Simulation summary

Q: What does SCAN+rVV10 give for MgCdV2O7 (C2)?
A: The ΔH_mix relative to Cd2V2O7 (C2/m) and Mg2V2O7 (C2/m) is 0.563 meV/atom.